Simulation summary

At the HSE level, a neutral vacant N site (site 4 of 5) in Hf8CN7 (space group P2/m) (simulation box of 32 atoms) shows a density of states within about 0.4 eV of the Fermi energy of 0.199 states/eV per atom.
According to HSE, a Mo substitutional on Ru in SrRuIrSi2 (space group I-4m2) (1 of 5 replaced) has a density of states within about 0.4 eV of the Fermi energy of 0.303 states/eV per atom.
According to SCAN, ordered Mg0.5Cd0.5Te (space group P4/mmm) has a reflectance at 589 nm of 34.28 %, a n at 589 nm of 3.782, an absorption index k at 589 nm of 0.391 and an absorption index k at 193 nm of 2.284.
At the r²SCAN level, a neutral Ge-on-Si antisite defect (next to 1 Ge and 3 Si) in ordered Sn0.25Si0.25Ge0.5 (space group P3m1) (simulation box of 32 atoms) (remark: doubtful) shows a density of states within about 0.4 eV of the Fermi energy of 0.154 states/eV per atom.
At the PET-OMat-S (machine-learned potential) level, SrCaMg5Ag (space group Pm) shows a θD from elastic constants of 236.7 K.
At the HSE level, the (10-10) surface of TiNb2Ru3 (space group P-3m1) (7.6 Å film) shows a density of states within about 0.2 eV of the Fermi energy of 0.586 states/eV per atom.
At the PET-OMat-S (machine-learned potential) level, a (110)-oriented Mg3HfPd4 surface (space group P4/mmm) (thickness t = 11.5 Å) shows a surface energy σ of 1.11 J m-2.
At the LDA level, ScNi2B (space group P3212) shows a calculated E_LUMO − E_HOMO of 0.000 eV.
According to GGA-PBEsol, Mo2WPt6Cu3 (space group Cmmm) has a density of states within about 0.4 eV of the Fermi energy of 0.541 states/eV per atom.
At the GGA-PBEsol level, a (11-20)-oriented BaIrGaO6 surface (space group P312) (thickness t = 10.4 Å) shows a CBM depth below vacuum of 5.63 eV.
According to HSE06+D3(BJ), a two-dimensional structure of NbSn2S4Se2 (space group C2/m) (thickness of 3 layers) has a calculated E_gap of 0.00 eV.
According to GGA-PBEsol, a (100)-oriented ordered ZnS0.8Te0.2 surface (space group I-4) (thickness t = 8.7 Å) has a CBM depth below vacuum of 3.92 eV.
According to r2SCAN+D3(BJ)-ATM, the (001) surface of Ti5VGa6 (space group Immm) (17.5 Å film) has a WF of 4.08 eV.
According to r²SCAN, a (010)-oriented Fe4Ni5 surface (space group Immm) (thickness t = 4.4 Å) (remark: doubtful: a label or description may not fit the structure that was computed) has a surface energy σ of 2.60 J m-2.
According to BEEF-vdW, the (010) surface of VNiSi (space group Pnma) (5.3 Å film) (remark: doubtful) has a density of states within about 0.2 eV of the Fermi energy of 0.936 states/eV per atom, a near-EF spin polarization of 14.72 % and a maximum atom-resolved spin moment of 1.307 μ_B.
At the GGA-PBEsol level, Zr3MnAl3Si2 (space group P-62m) shows an incompressibility of 138 GPa.
At the HSE level, a (010)-oriented LaCu2F6 surface (space group C2/m) (thickness t = 4.1 Å) shows an IP of 4.99 eV.
At the HSEsol level, GdAuCu4 (space group F-43m) shows a density of states within about 0.4 eV of the Fermi energy of 0.359 states/eV per atom, a near-EF spin polarization of -12.42 % and a maximum atom-resolved spin moment of 7.105 μ_B.
According to PBEsol+DMFT, LiCrSe2 (space group R-3m) has a maximum PM-phase persistent d-shell moment of 3.225 μ_B and a largest instantaneous d-shell magnetic moment of 3.420 μ_B.
According to GGA-PBEsol, the (001) surface of Ca3RhCu (space group Pmmn) (12.9 Å film) has a surface energy σ of 0.66 J m-2.
According to GGA-PBEsol, a neutral vacant Sn site in AuInSn (space group P63mc) (simulation box of 24 atoms) has a density of states within about 0.4 eV of the Fermi energy of 0.434 states/eV per atom.
According to r²SCAN, a (11-20)-oriented film of SrIrNiZn (around 8 Å in thickness) has a WF of 3.80 eV.
According to r²SCAN, a neutral vacant Ba site in BaCu2O4 (space group I41/a) (relative to the pure elements, supercell of 28 atoms) has a ΔEf of 9.60 eV.
At the GGA-PBEsol level, a neutral vacant Cd site in CdPd3O4 (space group Pm-3n) (relative to the pure elements, supercell of 32 atoms) shows a ΔEf of 1.11 eV.
According to HSE, TlCdCl3 (space group Imma) has a unit cell dimension a of 7.331 Å, a cell length b of 10.25 Å and a lattice parameter c of 7.431 Å.
According to rVV10, a two-dimensional structure of InSbS3 (space group C2/m) (thickness of 2 layers) has an energy of cleavage of 0.35 J m-2.
According to r2SCAN+D3(BJ), a Sb substitutional on As in InAsS3 (space group Pnma) (1 of 8 replaced) has a unit cell dimension a of 9.452 Å, a cell length b of 3.700 Å, a lattice parameter c of 13.26 Å, a mean dopant–neighbour distance over the 3 closest atoms of 2.573 Å and a relative change in volume per atom of 0.578 %.
At the WC level, HfGe2 (space group P3212) shows a density of states within about 0.4 eV of the Fermi energy of 0.369 states/eV per atom.
According to GGA-PBEsol, a neutral O interstitial defect in Mg2ZnIn8 (space group P4/mmm) (simulation box of 33 atoms) has a density of states within about 0.4 eV of the Fermi energy of 0.407 states/eV per atom.
According to BLYP, a neutral vacant Ca site in Ca2Pt4SnSi3 (space group P-4m2) (relative to the pure elements, supercell of 30 atoms) (remark: doubtful: it includes the strain energy of another functional's geometry) has a ΔEf of 2.84 eV.
According to r²SCAN, La2YNi (space group Pnma) (remark: doubtful: it includes the strain energy of another functional's geometry) has a formation energy from the elements of -0.17 eV/atom.
At the vdW-DF2 level, the (11-20) surface of Mg2CdHgTe4 (space group P3m1) (11.4 Å film) shows a calculated smallest valence-to-conduction band gap at the same k-point of 1.547 eV.